Calculated properties

Task: estimate the revPBE result for the Ga2AsBi (11-20) surface (space group R3m, #160) (4.2 Å film) (remark: doubtful: it includes the strain energy of another functional's geometry).
Answer: γ_surf 0.18 J/m^2

Task: estimate the PET-OMAD-S (machine-learned potential) result for the ordered InP0.5Sb0.5 (11-20) surface (space group R3m, #160) (8.9 Å film).
Answer: γ_surf 0.44 J/m^2

Task: estimate the r2SCAN result for the (11-20) surface of rhombohedral GeSe (space group R3m) (21.5 Å film) (remark: doubtful: it includes the strain energy of another functional's geometry).
Answer: γ_surf 0.25 J/m^2

Task: estimate the PET-OMat-S (machine-learned potential) result for the ReVSi4 (1 0 0) surface (space group C2/m, #12) (11.5 Å film).
Answer: γ_surf 2.24 J/m^2

Task: estimate the PBE result for the thallium bismuth selenide (11-20) surface (space group R-3m, #166) (10.8 Å film).
Answer: γ_surf 0.38 J/m^2

Task: estimate the r2SCAN result for the (11-20) surface of InBP2 (space group P3m1) (5.4 Å film).
Answer: γ_surf 0.30 J/m^2

Task: estimate the rVV10 result for the ordered Al0.5In0.5N (11-20) surface (space group R-3m, #166) (6.1 Å film) (remark: doubtful: it includes the strain energy of another functional's geometry).
Answer: γ_surf 1.66 J/m^2

Q: What does MACE-MPA-0 (machine-learned potential) give for the Sn4Pt (1 1 0) surface (space group Ccce, #68) (8.5 Å film)?
A: The γ_surf is 0.53 J/m^2.